First-principles data

crystal  system  theory  remark  result
amorphous indium-gallium oxide (2:1 In:Ga)  In atom (with a share of the trapped electrons; neighbours O at 2.08, 2.15, 2.27 and 2.33 Å; nearest metal In at 2.83 Å; 1.94 Å from the defect) at an O vacancy (charge 0; the missing O was bonded to 2 In and 1 Ga; nearest metals In at 1.7 Å, In at 1.9 Å, Ga at 2.0 Å, In at 3.6 Å and In at 3.8 Å)  HSE06 ΔSCF on r2SCAN geometries  not checked against measurements; a learned potential made the glass  core-level In 3d binding-energy shift (relative to its element's mean in the defect-free film) -0.56 eV
amorphous HfO2/amorphous In3GaZn2O8 heterostructure  In atom (bonded to 5 O at 2.05 to 2.32 Å and 1 H at 2.13 Å; bonded to the added H; 3.3 Å into the amorphous In3GaZn2O8 from the interface) at an O vacancy with added 2 H (charge +2; 1.3 Å into the amorphous In3GaZn2O8 from the interface) in a stack  PBEsol ΔSCF on HSE06 geometries  atoms' shifts narrowly missed their lab check; one small model of the interface  core-level In 3d binding-energy shift (relative to the mean line inside the amorphous In3GaZn2O8 without the defect) 0.48 eV; initial-state part of the In 3d shift (relative to the mean line inside the amorphous In3GaZn2O8 without the defect) 0.54 eV; final-state (screening) part of the In 3d shift (relative to the mean line inside the amorphous In3GaZn2O8 without the defect) -0.06 eV
amorphous In-Ga oxide (In:Ga = 3:1)  In atom (with a share of the trapped electrons; neighbours O at 2.12, 2.15, 2.18, 2.22 and 2.61 Å; nearest metal Ga at 2.61 Å; 3.73 Å from the defect) at interstitial H (charge -1; as a hydroxyl; nearest metals Ga at 2.3 Å, In at 2.4 Å, Ga at 2.6 Å, In at 2.6 Å and In at 3.4 Å)  HSE06 ΔSCF on r2SCAN geometries  not checked against measurements; a learned potential made the glass; it may ionize in a larger cell; metals trap two of the electrons, and in HSE06 such forms are almost never as stable as charge +1; without the cell's charged background, about 0.2 eV higher per unit of positive charge  core-level In 3d binding-energy shift (relative to its element's mean in the defect-free film) -0.71 eV
amorphous In-Zn oxide (In:Zn = 1:1)  In atom (neighbours O at 2.07, 2.11, 2.17 and 2.22 Å; H at 1.88 Å; nearest metal Zn at 3.01 Å; 1.88 Å from the defect) at interstitial H (charge -1; as H on metal; nearest metals In at 1.9 Å, Zn at 2.0 Å, In at 2.2 Å, In at 3.0 Å and In at 3.4 Å)  LAK ΔSCF on r2SCAN geometries  not checked against measurements; a learned potential made the glass; usually not the lowest form at this charge; includes a lasting rearrangement of the glass; without the cell's charged background, about 0.2 eV higher per unit of positive charge  core-level In 3d binding-energy shift (relative to its element's mean in the defect-free film) -0.01 eV
amorphous SiO2 on amorphous InGaZnO4  In atom (bonded to 4 O at 1.98 to 2.32 Å; 2.9 Å from the defect's centre; 1.6 Å into the amorphous SiO2 from the interface) at an O vacancy with added N (charge +5; 0.5 Å into the amorphous InGaZnO4 from the interface) in a stack  PBEsol ΔSCF on HSE06 geometries  atoms' shifts narrowly missed their lab check; one small model of the interface; includes a wider rearrangement of the stack; an unsure alignment; atoms move off their sites; the passivant doesn't stay bonded at the defect; includes this model's interface dipole  core-level In 3d binding-energy shift (relative to the mean line inside the amorphous InGaZnO4 without the defect) 1.91 eV; initial-state part of the In 3d shift (relative to the mean line inside the amorphous InGaZnO4 without the defect) 1.56 eV; final-state (screening) part of the In 3d shift (relative to the mean line inside the amorphous InGaZnO4 without the defect) 0.35 eV
amorphous indium-zinc oxide (2:1 In:Zn)  In atom (with a share of the trapped electrons; neighbours O at 2.10, 2.10 and 2.14 Å; nearest metal In at 2.84 Å; 1.42 Å from the defect) at an O vacancy (charge 0; the missing O was bonded to 4 In; nearest metals In at 1.4 Å, In at 2.0 Å, In at 2.4 Å, In at 2.8 Å and Zn at 3.7 Å)  LAK ΔSCF on r2SCAN geometries  not checked against measurements; a learned potential made the glass  core-level In 3d binding-energy shift (relative to its element's mean in the defect-free film) 0.11 eV
amorphous In-Ga oxide (In:Ga = 1:2)  In atom (with a share of the trapped electrons; neighbours O at 2.12, 2.18, 2.20 and 2.26 Å; nearest metal In at 2.92 Å; 3.71 Å from the defect) at interstitial H (charge -1; as a hydroxyl; nearest metals In at 2.5 Å, In at 2.5 Å, In at 2.5 Å, Ga at 2.9 Å and Ga at 3.1 Å)  HSE06 ΔSCF on r2SCAN geometries  not checked against measurements; a learned potential made the glass; metals trap two of the electrons, and in HSE06 such forms are almost never as stable as charge +1; includes a lasting rearrangement of the glass; without the cell's charged background, about 0.2 eV higher per unit of positive charge  core-level In 3d binding-energy shift (relative to its element's mean in the defect-free film) -0.33 eV
amorphous indium-zinc oxide (1:2 In:Zn)  In atom (with a share of the trapped electrons; neighbours O at 2.16, 2.18, 2.27 and 2.38 Å; nearest metal Zn at 2.67 Å; 1.72 Å from the defect) at an O vacancy with one H 2.6 Å away (charge -1; as H on metal; the missing O was bonded to 2 In and 1 Zn; the metals nearest to the vacant site are Zn at 1.7 Å, In at 1.7 Å, In at 1.9 Å, In at 3.2 Å and Zn at 3.7 Å)  HSE06 ΔSCF on r2SCAN geometries  not checked against measurements; a learned potential made the glass; metals trap two of the electrons, and in HSE06 such forms are almost never as stable as charge +1; without the cell's charged background, about 0.2 eV higher per unit of positive charge  core-level In 3d binding-energy shift (relative to its element's mean in the defect-free film) -0.03 eV